We ran BEEF-vdW on rev-vdW-DF2 geometries on an ordered monolayer of the thiol C11H24OS (R-SH → RS* + H*, R = 11-hydroxyundecyl, H* on a surface anion) on bare α-Al2O3(0001) (5.11 molecules per nm², 1 per cell) (remark: not checked against measurements) and found that its SAM formation energy per molecule vs the unfunctionalized surface and gas-phase precursor (negative if exothermic) is -1.88 eV.
We ran transition-state theory on rev-vdW-DF2//r2SCAN+rVV10 on the reaction MoO2(acac)2 → C10H13MoO6* + H* (by C-H scission; MoO2(acac)2 = bis(acetylacetonato)dioxomolybdenum) at a full inhibitor layer of aniline (bound by aniline → C6H6N* + ½ H2; 2.6 per nm²) on bare Mo(110) (1.54 nm² cell, gas at 10 Pa) (remark: not checked against measurements; a product has no bond to the surface, and might desorb; assumes that the H is carried off; with estimated vibrations) and found that its log₁₀ of the net reaction rate per surface site (s⁻¹) at 150 °C, side reactions ignored is -9.7, its log₁₀ of the net reaction rate per surface site (s⁻¹) at 250 °C, side reactions ignored is -8.9 and its log₁₀ of the net reaction rate per surface site (s⁻¹) at 350 °C, side reactions ignored is -8.3.
When the gas-phase dissociation TaCl3(OMe)⁻ → TaCl2(OMe) + Cl⁻ is calculated with ωB97M-V//ωB97X-D3(BJ) (remark: not checked against measurements; spin-contaminated), the E_diss at 0 K is 2.27 eV.
When the substitutional Al-F pair (both on Cu sites) in Cu in Fm3̄m, no. 225 (108-site supercell, pair separation 4.35 Å, ideal site separation 4.37 Å, 1 common host neighbor) is calculated with RPBE on rescaled r2SCAN geometries (remark: the same calculation in r2SCAN missed its lab check on indium's pairs in Cu and Ag), the binding energy Eb (positive values indicate an attractive interaction) is 0.009 eV.
We ran PBEsol (partly with r2SCAN force constants) + T-matrix and Boltzmann transport on the point defect C_{O} in MgO (1×10²⁰ cm⁻³ of defects in the -2 charge state, neglecting phonon-carrier scattering) (remark: the same calculation in r2SCAN missed its lab check on dopants that give free carriers; the defect's scattering is probably a little low) and found that its κL at 200 K is 69.8 W/(m K), its κL at 400 K is 33.9 W/(m K) and its κL at 600 K is 22.0 W/(m K).
When the point defect Cr_{Si} in zinc-blende SiGe (ordered alloy, ground-state structure in each charge state) is calculated with r²SCAN (remark: not checked against measurements), the principal value of the isotropic elastic dipole tensor, P, for q = 0 (positive = expansive) is 2.1 eV.
When the surface reaction IrF_ad → Ir_ad + F_ad on Si/Ir(111) (Si precoverage 16.5 atoms nm⁻²) (supercell area of 1.03 nm²) is calculated with RPBE//rev-vdW-DF2 (remark: the surface itself rearranges; the layer has a lower arrangement that the search missed; the barrier may be far too high, as the path may not begin at the reactant's lowest pose; counts from the reactant's rearranged layer; the top may be too high, as its layer is in a higher form than the reactant's; the layer is metastable), the transition-state energy relative to the separately adsorbed products is 1.87 eV.
When wurtzite AlN with 8.33% La on the cation sublattice ((0001) film, εxx = εyy = 0%, single SQS cell (Al₄₄La₄N₄₈)) is calculated with r2SCAN+rVV10 (remark: not checked against measurements), the a-axis lattice constant is 3.179 Å and the unit-cell edge c is 5.074 Å.
We ran transition-state theory on r2SCAN+rVV10 on the reaction O-H* + HfCpCl3 → O-Hf(C5H5)Cl2* + HCl (HfCpCl3 = trichloro(cyclopentadienyl)hafnium) on SiOCH, modeled as methylated amorphous SiO₂ with 2.8 Si-CH₃ and 1.4 OH per nm² (1.45 nm² supercell, gas pressure 10 Pa) (remark: not checked against measurements; one patch of a glass that a learned potential made; the slab may have a lower form) and found that its Arrhenius activation energy for desorption of the gaseous product at 250 °C is 0.25 eV, its log10 of the prefactor of desorption of the gaseous product in s⁻¹ at 250 °C is 14.8 and its base-10 logarithm of the product desorption rate constant in s⁻¹ at 250 °C is 12.4.
We ran RPBE + transition-state theory with r2SCAN vibrations on the Lu monovacancy on C15 Al₂Lu(100) with Lu termination (unreconstructed surface, lowest-energy termination) (remark: the same calculation in r2SCAN missed its lab check on pure metals' adatoms; a lower path may exist; this ideal face wouldn't be stable in equilibrium) and found that its decimal logarithm of the defect diffusivity D_def in cm²/s at 300 °C for the slower of two mutually perpendicular directions in the surface plane is -23.0.
We ran HSE on polar orthorhombic (Pca21) ZrO₂ with Lu on 6.25% of the cation sites and compensating vacancies on 1.56% of the O sites (fully relaxed, one Zr₃₀Lu₂O₆₃ special quasirandom structure (SQS), single-domain, x_1 along the long axis and x_3 along P, with P referenced to fluorite) (remark: not checked against measurements) and found that its elastic modulus C44 is 83 GPa, its elastic modulus C55 is 72 GPa and its elastic modulus C66 is 109 GPa.
When the point defect Tiᵢ in GaN (charge +3, spin 1/2, about Cs symmetry, nucleus: N with 1 Ti at 1.83 Å and 3 Ga at 1.98 to 2.05 Å, 1.83 Å from the atom with the most spin) is calculated with HSE, the Np↑ − Np↓ in the atom's PAW sphere is -0.029 electrons.
We ran optB88-vdW//rev-vdW-DF2 on CO adsorbed on Rh(111) precovered with 4.0 N per nm² (1.01 nm² cell) (remark: the same calculation in rev-vdW-DF2 missed its lab check on clean surfaces) and found that its ΔE_ads (negative for stable adsorption) is -1.84 eV and its ΔE_ads relative to the clean surface (positive = weaker adsorption) is 0.16 eV.
When SiH₄ adsorbed on the Cl-precovered Si-terminated C54-TiSi₂(111) surface (10.3 Cl/nm²) (supercell area of 1.36 nm²) is calculated with rev-vdW-DF2 (remark: this method missed its lab check on clean surfaces; the surface itself rearranges; the layer rearranges into a lower form than its reference; a pose with a barely broken bond is lower; an adsorbed state may be short-lived; the layer has a lower arrangement that the search missed; may include a further rebuilding of the surface), the ΔE_ads relative to the clean surface (positive = weaker adsorption) is 0.00 eV.
We ran LAK with a full core hole on r2SCAN geometries on an O atom (of a hydroxyl; neighbours In at 2.20 Å (which has 6 O), In at 2.27 Å (6 O), In at 2.37 Å (5 O); H at 0.977 Å; 0.98 Å from the defect) at interstitial H (charge +1; as a hydroxyl; nearest metals In at 2.5 Å, In at 2.7 Å, In at 2.7 Å, In at 2.9 Å and In at 3.2 Å) in amorphous In-Ga-O with In:Ga = 3:1 (broadening of 1 eV, energy axis shifted so the ZnO peak matches experiment) (remark: such values missed their lab check; a learned potential made the glass) and found that its leading-edge position of the O K-edge XAS at σ_abs = 0.25 Mb is 533.50 eV, its absorption-weighted mean photon energy ⟨E⟩ at the O K edge from 528 to 548 eV is 539.15 eV, its photon energy of the 1st of 3 absorption maxima at the oxygen K edge is 535.9 eV, its O K-edge absorption peak energy (2nd of 3 peaks) is 540.6 eV and its O K-edge XANES peak position (peak 3 of 3) is 546.1 eV.
When interstitial O in amorphous In-Zn oxide (In:Zn = 2:1) (at a site where it rests at charge 0 as a peroxide ion, with O bonded to In at 2.11 Å, In at 2.23 Å, and O bonded to Zn at 1.97 Å, In at 2.20 Å) is calculated with HSE (remark: a learned potential made the glass; not checked against measurements, and a related check on crystals missed; the RPA puts such levels lower in energy; one site in one model), the Ec − ε(0/-2) is 0.35 eV.
When an O atom (bonded to 3 In and 1 Ga at 1.82 to 2.52 Å) in amorphous 5:1:6 indium-gallium-zinc oxide (sample 1, generated by quenching, no defect introduced) is calculated with r2SCAN with semicore states (remark: such values missed their lab check; a learned potential made the glass), the C_Q (e²qQ/h) of ¹⁷O is -4.08 MHz.
When the gas-phase reaction e + La(SiH₃)₃ → La(SiH₃)₂⁺ + SiH₃⁻ + e (ion-pair formation, rearranged cation) is calculated with CCSD(T)//ωB97X-D3(BJ) (remark: not checked against measurements), the thermodynamic energy threshold E_thr at 0 K is 6.19 eV.
We ran r2SCAN-D4//ωB97X-D3(BJ) on the gas-phase dissociation CuCp(C2Me2) → Cu(C2Me2) + Cp (C2Me2: 2-butyne) (remark: not checked against measurements) and found that its bond dissociation energy (BDE) at 0 K is 3.63 eV.
We ran r2SCAN+rVV10//rev-vdW-DF2 on Co(iPr-dad)2 adsorbed on Co/Si-terminated CoSi(100) (iPr-dad: 1,4-diisopropyl-1,4-diazabutadiene) (remark: the same calculation in rev-vdW-DF2 missed its lab check; the energy of spin polarization is rev-vdW-DF2's; an adsorbed state has a lower form, perhaps behind a barrier; the slab's lower magnetic state isn't used) and found that its ΔE_ads (negative for stable adsorption) is -2.12 eV and its formation energy relative to Co(s), CH₄(g), NH₃(g) and H₂(g) is 15.73 eV.
We ran r2SCAN on r2SCAN+rVV10 geometries on a C atom (in C13H17HfO; bonded to H, 2 C and Hf; one of 6 alike) of reacted Hf(MeCp)2Me(OMe) (split into C13H17HfO (on Ru) and CH3 (on Ru)) on pristine ruthenium (0001) substrate (adsorbed at a surface density of 0.63 × 10¹⁴ per cm²) (remark: other products may be lower; a charge-transfer final state, so the main line may lie higher) and found that its atoms-in-molecules (AIM) charge on C with the core vacancy present and its charge counted is -1.30 e and its increase in the adsorbate's Bader electron population with the core hole (an overestimate of the charge transfer) is 0.73.
We ran rev-vdW-DF2 on r2SCAN+rVV10 geometries on the reaction Si-N + H2S → Si-SH + H-N of one molecule with one Si-N bond in Si₃N₄ (amorphous) (for one representative 1.81 Å Si–N bond, attacked Si coordinated by 4 N, leaving N by 3 Si, at 114° and 125° to the breaking bond) (remark: barely checked against measurements; a learned potential made the glass; other bonds change too; probably about 0.2 eV too low, to judge by coupled cluster on molecules; the highest of 2 saddles; a higher saddle may lie on the way) and found that its saddle-point energy (isolated molecule + pristine glass taken as zero) is 4.74 eV.
When the Σ29 (520)[001] symmetric tilt grain boundary in fluorite CoSi2 is calculated with RPBE (remark: not checked against measurements; may include another fault beside the boundary; a lower structure may exist), the grain boundary energy is 1.063 J m-2.
When a C atom (bonded to 3 H and Ga, and to Zn of the surface) of intact adsorbed GaMe3 on bare a-InGaZnO₄ (adsorbed at a surface density of 0.86 × 10¹⁴ per cm²) is calculated with HSE06 ΔSCF on r2SCAN+rVV10 geometries (remark: not checked against measurements; one small patch, and a learned potential made the glass; at best metastable, as a reacted form is lower), the EB(C 1s) − EB(C 1s, C bonded to 3 H and Ga in gas-phase GaMe3) is 0.02 eV.
When O occupying an off-center position inside the Ni vacancy in NiAl in Pm3̄m, no. 221 (CsCl-type structure, 108-site supercell) is calculated with r²SCAN (remark: not checked against measurements), the site preference energy (by which it's more stable than O off-centre on a vacant Al site, with the chemical potentials of the host's elements equally far below the pure elements') is 2.43 eV and the site preference energy (by which it's more stable than interstitial O, with the chemical potentials of the host's elements equally far below the pure elements') is 1.11 eV.
We ran ωB97M-V//ωB97X-D3(BJ) on the gas-phase dissociative electron attachment e⁻ + Si(OMe)3(OCH2CF3) → Si(OMe)3⁻ + OCH2CF3 (remark: not checked against measurements) and found that its thermodynamic energy threshold E_thr at 0 K is 3.94 eV.
We ran ωB97M-V//ωB97X-D3(BJ) on the gas-phase dissociation EtCOMe⁺ → CH3CH2C(O)CH2⁺ (rearranged) + H (parent molecule: 2-butanone) (remark: not checked against measurements) and found that its E_diss at 0 K is 1.31 eV.
When monoclinic P21/c Hf₀.₅Zr₀.₅O₂ with 6.25% cation-site Y doping and 1.56% of O sites vacant for charge compensation (polar-phase (111) in-plane lattice, ε∥ = +2%, this phase in its lowest-energy epitaxial orientation, single quasirandom Hf₁₅Zr₁₅Y₂O₆₃ supercell) is calculated with r2SCAN+rVV10, the Bader charge of Y (average) is 2.24 e, the Bader charge of Hf (average) is 2.71 e, the Bader charge of Zr (average) is 2.67 e and the Bader charge of O (average) is -1.35 e.
We ran scalar-relativistic ωB97M-V on the isolated neutral O–Se diatomic system (lowest-lying state found, measured from the free-atom dissociation limit) (remark: not checked against measurements) and found that its interaction energy at a separation of 0.15 Å is 9132.6 eV, its interaction energy at a separation of 0.2 Å is 5241.6 eV, its interaction energy at a separation of 0.25 Å is 3359.5 eV, its interaction energy at a separation of 0.3 Å is 2248.5 eV, its interaction energy at a separation of 0.35 Å is 1526.6 eV and its interaction energy at a separation of 0.4 Å is 1065.4 eV.
We ran PBEsol ΔSCF on r2SCAN+rVV10 geometries on a surface Si atom (bonded to 3 Si, and to Si of the adsorbate; 0.3 Å below the adsorbate-free surface's top heavy atom) beside reacted SiCl4 (split into Cl3Si (on Si) and Cl (on Si)) on clean Si(100)-p(2×2) surface with asymmetric dimers (adsorbed at a surface density of 0.85 × 10¹⁴ per cm²) (remark: its lab check passed, but had no case like this; other products may be lower) and found that its Si 2p3/2 binding energy (referenced to the vacuum level of the adsorbate-free surface, calibrated to one measured line) is 104.55 eV and its Si 2p3/2 chemical shift referenced to the substrate's own Si 2p3/2 line is 0.21 eV.
When a Si dangling bond (backed by two Ge and one O) with added Br near the interface of HfO2/SiO2 on Si0.75Ge0.25(001) strained to Si (0.4 Å inside Si₀.₇₅Ge₀.₂₅ from its lower (001) interface with SiO₂ (interface 4)) is calculated with HISS (remark: one site in one model; shallow levels aren't counted; a lower structure may be missing), the stable charge state across the Si₀.₇₅Ge₀.₂₅ band gap is 0.00 e.
When the V_{Al}–S_{N} complex in AlN (charge -2, atom: Al with 3 N at 1.87 to 1.88 Å and 1 S at 2.20 Å, 2.2 Å from the defect) is calculated with HSE06 ΔSCF on r2SCAN geometries (remark: such values missed their lab check, which had only other elements), the Al 2p BE shift vs. pristine crystal is -0.71 eV.